Cd2Hg2ZnSe2S3 [Cm, #8] by HSE06 -> mass density 6.083 g cm⁻³, ⟨dNN⟩ 2.503 angstrom, lattice parameter a 13.86 angstrom, b 4.164 angstrom, unit-cell edge length c 10.27 angstrom, cell angle beta (conventional cell) 119.4 degrees
Cd3Zn2S2Te3 [Imm2], neutral Cd vacancy (site 1 of 3), 30-atom cell by HISS -> calculated width of the largest electronic gap close to EF 1.398 eV, calculated energy gap between occupied and unoccupied states 1.398 eV
Hf6Sb2As [P-62m] by PET-OMat-S (machine-learned potential) (remark: without LO-TO splitting) -> top zone-centre optical mode 260 1/cm
Sc3Ni4Ge2Si2 [Immm, #71] by HSE06 -> density of states within about 0.4 eV of the Fermi energy 0.312 states/eV per atom
scandium bismuth sulfide (Sc3BiS6) [P21/m, #11], (010) facet, film 3.8 angstroms in thickness by TM (remark: doubtful: it includes the strain energy of another functional's geometry) -> surface energy 0.51 J/m^2
hafnium rhodium arsenide (HfRhAs) [Pnma, #62], Si_As center, 1 of 8 replaced by PBEsol -> substitution energy -0.41 eV
indium gallium aluminum antimonide (InGaAlSb3) [Amm2, #38], (010) facet, film 8.7 angstroms in thickness by r2SCAN -> density of states within about 0.2 eV of the Fermi energy 0.291 states/eV per atom
VNbO4 [Pbcn], Mg substituting for V, 1 in 8 by HSE06 -> density of states within about 0.4 eV of the Fermi energy 0.001 states/eV per atom, total spin moment ms of the cell 13 Bohr magnetons, largest on-site spin moment 1.614 Bohr magnetons
Zr3TiRh4 intermetallic [P4/mmm, #123], Ta_Zr center (12-fold site), 1 of 12 replaced by r2SCAN -> density of states within about 0.4 eV of the Fermi energy 0.891 states/eV per atom
CuCr5Se8 [I-4m2], neutral Se vacancy (next to 3 Cr and 1 Cu), 28-atom cell by optB88-vdW -> density of states within about 0.4 eV of the Fermi energy 0.312 states/eV per atom, spin polarization around the Fermi energy 97.99 %, total spin moment ms of the cell 32 Bohr magnetons, largest on-site spin moment 3.515 Bohr magnetons
MgTi3O6, (11-20) film, about 8 Å thick (on the ordered crystal's own axes) by HSE06 -> electron affinity χ 3.67 eV
MgZnMo2N4 [P-3m1], O substituting for N (next to 3 Mg and 3 Mo), 1 in 16 by optB88-vdW (remark: doubtful: it includes the strain energy of another functional's geometry) -> substitution energy -1.30 eV